DFT results

AuIr on amorphous HfO2
functional: r²SCAN
remark: a learned potential made the glass; this method failed a lab check: effective work function on HfO₂
effective work function (EWF): 4.71 eV

orthorhombic YBO₃(100) covered by cubic PbS(100)
functional: r²SCAN+rVV10
work of separation W_sep: 0.832 J m-2
closest atomic contact across the interface: 2.49 Å
interfacial dipole shift: 0.512 eV

GeSe monolayer/RhTe₂
functional: r²SCAN+rVV10
rigid work of separation: 0.405 J m-2
interfacial spacing: 3.24 Å
contact work function: 5.17 eV
vacuum level shift on adding the 2D layer: -0.268 eV

Pnma Sn2S3(001) on I-42d SiO2(110)
functional: r²SCAN+rVV10 with HSE06 band edges
valence band discontinuity ΔE_v (positive if higher in Sn₂S₃): 4.43 eV
conduction band discontinuity ΔE_c (positive if higher in Sn₂S₃): -2.17 eV

cubic Mg₂Sn(110) on cubic Rb₂PtCl₆(110)
functional: r²SCAN+rVV10 with HSE06 band edges
valence band discontinuity ΔE_v (positive if higher in Mg₂Sn): 2.82 eV
conduction band discontinuity ΔE_c (positive if higher in Mg₂Sn): -0.155 eV

tetragonal Ag₂BaGeS₄(001) on cubic BaTe(100)
functional: r²SCAN+rVV10 with HSE06 band edges
valence band discontinuity ΔE_v (positive if higher in Ag₂BaGeS₄): 0.366 eV
conduction band discontinuity ΔE_c (positive if higher in Ag₂BaGeS₄): -0.0513 eV

α-BiTaO₄(010) covered by antiperovskite Ti₃InN(111)
functional: r²SCAN+rVV10
closest atomic contact across the interface: 1.83 Å
interfacial dipole shift: 1.74 eV

orthorhombic Ca₃AsN(110) covered by zircon-type HfSiO₄(100)
functional: r²SCAN+rVV10
work of separation W_sep: 0.946 J m-2
closest atomic contact across the interface: 2.37 Å
interfacial dipole shift: 0.931 eV